DFT results

Q: What does r²SCAN+rVV10 give for NiGe2 in Fm-3m?
A: The density is 7.46 g/cm3, the energy above the convex hull of competing phases is 57 meV/atom, the E_coh is 4.48 eV atom⁻¹ and the density of states at the Fermi energy is 0.33 per eV per atom.

Q: What does r2SCAN give for LaNi4Cd in P6_3mc, No. 186?
A: The density is 8.85 g/cm3, the energy above the convex hull of competing phases is 75 meV/atom, the E_coh is 4.11 eV atom⁻¹ and the density of states at the Fermi energy is 0.73 per eV per atom.

Q: What does r2SCAN give for Al12As in R-3m?
A: The density is 3.15 g/cm3, the energy above the convex hull of competing phases is 153 meV/atom, the E_coh is 3.48 eV atom⁻¹ and the density of states at the Fermi energy is 0.37 per eV per atom.

Task: estimate the r2SCAN result for LuCuO2 in R-3m, No. 166.
Answer: density 7.70 g/cm3, energy above the convex hull of competing phases 28 meV/atom and E_coh 6.01 eV atom⁻¹

Q: What does r2SCAN give for CrB-type NiB?
A: The density is 7.30 g/cm3, the energy above the convex hull of competing phases is 2 meV/atom, the E_coh is 5.64 eV atom⁻¹ and the density of states at the Fermi energy is 0.26 per eV per atom.
In the lab, it shows a density of 7.13 g/cm³ (CrB type).

Task: estimate the r²SCAN+D4 result for TaS2 in P6_3mc, No. 186.
Answer: density 6.78 g/cm3 and density of states at the Fermi energy 0.49 per eV per atom
When TaS2 (hexagonal) is measured, the density is 6.86 g/cm³ (298 K).

Q: What does r²SCAN+rVV10 give for Ca2ZnN2 in I4/mmm?
A: The density is 3.65 g/cm3, the energy above the convex hull of competing phases is -113 meV/atom and the E_coh is 4.05 eV atom⁻¹.

Q: What does r2SCAN give for HfPd2Cu in P4/mmm, No. 123?
A: The density is 12.25 g/cm3, the E_coh is 5.09 eV atom⁻¹ and the density of states at the Fermi energy is 0.795 per eV per atom.

Q: What does PBE give for Pa3Np in Pm-3m, No. 221?
A: The density is 15.80 g/cm3, the E_coh is 6.40 eV atom⁻¹ and the density of states at the Fermi energy is 1.686 per eV per atom.

Q: What does r2SCAN give for TiGeSi in Cmcm, No. 63?
A: The density is 5.43 g/cm3, the energy above the convex hull of competing phases is 56 meV/atom, the E_coh is 4.89 eV atom⁻¹ and the density of states at the Fermi energy is 0.23 per eV per atom.

Task: estimate the PBEsol result for Na4BaO3 in P3m1, No. 156.
Answer: density 3.68 g/cm3

Q: What does PBE give for Y5CuPb3 in P6_3/mcm, No. 193?
A: The density is 7.62 g/cm3, the energy above the convex hull of competing phases is 2 meV/atom, the E_coh is 4.24 eV atom⁻¹ and the density of states at the Fermi energy is 0.81 per eV per atom.

Q: What does r2SCAN give for Pr2ThAl4 in Immm?
A: The density is 5.59 g/cm3, the energy above the convex hull of competing phases is 19 meV/atom and the density of states at the Fermi energy is 0.59 per eV per atom.

Task: estimate the r2SCAN result for Cu2ZnGa in P4/nmm, No. 129.
Answer: density 8.47 g/cm3, energy above the convex hull of competing phases 70 meV/atom, E_coh 3.07 eV atom⁻¹ and density of states at the Fermi energy 0.25 per eV per atom

Task: estimate the r²SCAN+rVV10 result for half-Heusler TiNiSb.
Answer: density 7.42 g/cm3, E_coh 4.77 eV atom⁻¹ and density of states at the Fermi energy 0.92 per eV per atom

Task: estimate the PBE result for TiCoGa4Ge in P4/mmm, No. 123.
Answer: density 6.91 g/cm3, energy above the convex hull of competing phases 96 meV/atom, E_coh 3.75 eV atom⁻¹ and density of states at the Fermi energy 0.47 per eV per atom

Q: What does r2SCAN give for Ca2IrGaC6 in R3m?
A: The density is 5.00 g/cm3, the energy above the convex hull of competing phases is -27 meV/atom, the E_coh is 6.28 eV atom⁻¹ and the density of states at the Fermi energy is 0.30 per eV per atom.

Task: estimate the r²SCAN+rVV10 result for NaPdGe in P4/nmm, No. 129.
Answer: density 5.49 g/cm3, E_coh 3.58 eV atom⁻¹ and density of states at the Fermi energy 0.319 per eV per atom

Task: estimate the PBEsol result for Ti2CuCd in P4mm.
Answer: density 7.03 g/cm3 and density of states at the Fermi energy 0.40 per eV per atom

Q: What does r²SCAN+rVV10 give for LaBO3 in R-3c, No. 167?
A: The density is 4.73 g/cm3, the energy above the convex hull of competing phases is 83 meV/atom and the E_coh is 7.12 eV atom⁻¹.
Experimentally, LaBO3 (high-temperature monoclinic, P21/m) has a density of 5.12 g/cm³ (X-ray density).

Task: estimate the r2SCAN result for rhombohedral LaAlO3 in R-3c, No. 167.
Answer: density 6.51 g/cm3, energy above the convex hull of competing phases -70 meV/atom and E_coh 6.83 eV atom⁻¹
In experiments on LaAlO3 (R-3c), the density is 6.532 g/cm³ (perovskite, from unit-cell volume).

Task: estimate the r2SCAN result for Na3AgO2 in Ibam, No. 72.
Answer: density 4.00 g/cm3, energy above the convex hull of competing phases -32 meV/atom and E_coh 3.13 eV atom⁻¹

Q: What does r2SCAN give for double perovskite Cs2LiLuCl6?
A: The density is 3.88 g/cm3, the energy above the convex hull of competing phases is -18 meV/atom and the E_coh is 3.95 eV atom⁻¹.

Task: estimate the r2SCAN result for Nb3Os2CuSn3 in Imm2, No. 44.
Answer: density 10.13 g/cm3, energy above the convex hull of competing phases -2 meV/atom and E_coh 5.63 eV atom⁻¹

Task: estimate the r2SCAN result for Er2ScNi2 in P4/mbm.
Answer: density 8.31 g/cm3, energy above the convex hull of competing phases 40 meV/atom and density of states at the Fermi energy 0.72 per eV per atom

Q: What does r2SCAN give for α-GdB3O6?
A: The density is 4.84 g/cm3, the energy above the convex hull of competing phases is 2 meV/atom and the E_coh is 6.91 eV atom⁻¹.

Q: What does r2SCAN give for HfZrO4 in P-4m2?
A: The density is 8.25 g/cm3, the energy above the convex hull of competing phases is 38 meV/atom and the E_coh is 7.64 eV atom⁻¹.

Q: What does r²SCAN+rVV10 give for AgAuTe4 in P2/c, No. 13?
A: The density is 7.96 g/cm3, the energy above the convex hull of competing phases is -20 meV/atom, the E_coh is 2.91 eV atom⁻¹ and the density of states at the Fermi energy is 0.04 per eV per atom.
In the lab, it shows a density of 8.16 g/cm³ (sylvanite).

Task: estimate the PBE result for BiTh2N2 in I4/mmm.
Answer: density 9.89 g/cm3, energy above the convex hull of competing phases -228 meV/atom, E_coh 6.63 eV atom⁻¹ and density of states at the Fermi energy 0.16 per eV per atom
Experimentally, it has a density of 10.3 g/cm³ (U2N2Sb type, body-centered tetragonal, X-ray density).

Q: What does r2SCAN give for LiZn2GaO4 in Cmc2_1, No. 36?
A: The density is 5.02 g/cm3, the energy above the convex hull of competing phases is 4 meV/atom and the E_coh is 4.26 eV atom⁻¹.

Q: What does r²SCAN+rVV10 give for TlCuBeSe2 in I-4m2?
A: The density is 7.11 g/cm3, the energy above the convex hull of competing phases is 103 meV/atom and the E_coh is 3.62 eV atom⁻¹.

Task: estimate the r²SCAN+D4 result for TiTe2 in P6_3mc, No. 186.
Answer: density 5.93 g/cm3, energy above the convex hull of competing phases 5 meV/atom and density of states at the Fermi energy 0.43 per eV per atom
Experiment gives TiTe2 (P-3m1) a density of 6.24 g/cm³.